First-principles data

rev-vdW-DF2 run on Mg6AlO8 (Fm-3m), neutral O vacancy (5-fold site), 60-atom cell, from the pure elements (remark: doubtful: it includes the strain energy of another functional's geometry) finished: formation energy E_f = 0.98 eV
r2SCAN run on TaCu3Zn2 (P4/mmm), neutral Zn on the Cu site (13-fold site), 24-atom cell, from the pure elements (remark: doubtful) finished: formation energy E_f = -0.02 eV
r²SCAN+rVV10 run on SrMg2InGe (I4mm), neutral Sr vacancy, 25-atom cell, from the pure elements finished: formation energy E_f = 3.02 eV
r2SCAN run on Ba2AlTaO6 (Fm-3m), neutral H interstitial, 40-atom cell, from the pure elements finished: formation energy E_f = 2.94 eV
PBEsol run on Mg11YCu (C2/m), neutral Cu on the Mg site (next to 1 Cu, 12 Mg and 1 Y), 52-atom cell, from the pure elements finished: formation energy E_f = 0.46 eV
PET-OMat-S (machine-learned potential) run on Ba2MgCu2 (P4/mbm), neutral Ba vacancy, 40-atom cell, from the pure elements finished: formation energy E_f = 1.74 eV
LDA run on W2AgCuAl8 (P312), neutral W vacancy (next to 3 Ag and 9 Al), 36-atom cell, from the pure elements (remark: doubtful: it includes the strain energy of another functional's geometry) finished: formation energy E_f = 0.41 eV
PBEsol run on InGaAlAs3 (C2), neutral Ga on the As site (next to 2 Al, 1 Ga and 1 In), 36-atom cell, from the pure elements finished: formation energy E_f = 2.28 eV
PET-MAD-S 1.6 (machine-learned potential) run on Ti3VC2P2 (P3m1), neutral C vacancy (next to 6 Ti), 32-atom cell, from the pure elements finished: formation energy E_f = 2.82 eV
rVV10 run on Nb2Ru3Al (P4/mmm), neutral Nb on the Ru site (8-fold site), 24-atom cell, from the pure elements finished: formation energy E_f = -0.23 eV
MACE-MPA-0 (machine-learned potential) run on Mg4IrCu (P4/mmm), neutral Cu on the Mg site (13-fold site), 24-atom cell, from the pure elements finished: formation energy E_f = 0.73 eV
PET-OMAD-S (machine-learned potential) run on Zr3Ta4C7 (P1), neutral C interstitial, 42-atom cell, from the pure elements finished: formation energy E_f = 3.51 eV
HSE06 run on Ti5NbC2N4 (P3m1), neutral C vacancy (site 2 of 2), 48-atom cell, from the pure elements (remark: doubtful: it includes the strain energy of another functional's geometry) finished: formation energy E_f = 1.19 eV
vdW-DF3-opt1 run on ScMoB2 (Amm2), neutral Sc-on-Mo antisite, 28-atom cell, from the pure elements (remark: doubtful: it includes the strain energy of another functional's geometry) finished: formation energy E_f = 0.45 eV
r²SCAN+SOC run on HfTi3C2 (P-3m1), neutral Hf vacancy, 36-atom cell, from the pure elements (remark: doubtful: it includes the strain energy of another functional's geometry) finished: formation energy E_f = 4.79 eV
r2SCAN run on In4GaP4As (I-4m2), neutral In vacancy (next to 2 As and 2 P), 30-atom cell, from the pure elements finished: formation energy E_f = 3.36 eV
r2SCAN run on Ba2Sr2Pd (P4/mmm), neutral N interstitial, 30-atom cell, from the pure elements finished: formation energy E_f = -1.45 eV
SevenNet-0 (machine-learned potential) run on MgAl2GeN4 (Pm), neutral Ge interstitial, 32-atom cell, from the pure elements finished: formation energy E_f = 6.59 eV
PBEsol run on Ca3Ag2Zn (Cmmm), neutral Ag vacancy, 24-atom cell, from the pure elements finished: formation energy E_f = 0.74 eV
PET-OMAD-S (machine-learned potential) run on Ba2Mg4Sn3Sb (P-4m2), neutral Ba interstitial, 30-atom cell, from the pure elements finished: formation energy E_f = 2.36 eV
HSE06 run on TiTaNb6 (Amm2), neutral Ta vacancy, 32-atom cell, from the pure elements (remark: doubtful: it includes the strain energy of another functional's geometry) finished: formation energy E_f = 2.58 eV
OFR2 run on AgAl5 (P4/mmm), neutral Al vacancy (site 3 of 3), 24-atom cell, Al-rich (remark: doubtful: it includes the strain energy of another functional's geometry) finished: formation energy E_f = 0.60 eV
r2SCAN run on MgCdZn4S6 (P3m1), neutral S vacancy (site 1 of 6), 36-atom cell, from the pure elements finished: formation energy E_f = 4.12 eV
r2SCAN run on TaNbRu4Rh2 (Pmm2), neutral Ru vacancy (site 4 of 4), 32-atom cell, from the pure elements finished: formation energy E_f = 2.21 eV
r²SCAN+rVV10 run on Ba2IrMnO6 (Fm-3m), neutral Ir vacancy, 40-atom cell, from the pure elements (remark: doubtful) finished: formation energy E_f = 3.41 eV
PET-OMat-S (machine-learned potential) run on ZrNbTi6Si8 (P2/m), neutral Ti vacancy (site 4 of 4), 32-atom cell, from the pure elements finished: formation energy E_f = 2.08 eV
HSE06 run on Ba2CuO2F2 (I4/mmm), neutral F vacancy, 35-atom cell, from the pure elements (remark: doubtful: it includes the strain energy of another functional's geometry) finished: formation energy E_f = 5.02 eV
r2SCAN run on Cu7Al (Fm-3m), neutral Cu vacancy (next to 12 Cu), 32-atom cell, Al-rich finished: formation energy E_f = 0.91 eV
r2SCAN run on Tl2SeI4 (I4/mmm), neutral Tl vacancy, 28-atom cell, from the pure elements finished: formation energy E_f = 1.90 eV
r²SCAN+rVV10 run on TiMo2Se2Te4 (P3m1), neutral Te vacancy (site 1 of 4), 36-atom cell, from the pure elements finished: formation energy E_f = 2.90 eV
HSE06 run on TaW3S2Se6 (Pm), neutral Se vacancy (site 3 of 6), 24-atom cell, from the pure elements (remark: doubtful: it includes the strain energy of another functional's geometry) finished: formation energy E_f = 2.55 eV
LDA run on BiSb2GaTe6 (Cm), neutral Te vacancy (site 5 of 6), 30-atom cell, from the pure elements (remark: doubtful: it includes the strain energy of another functional's geometry) finished: formation energy E_f = 1.31 eV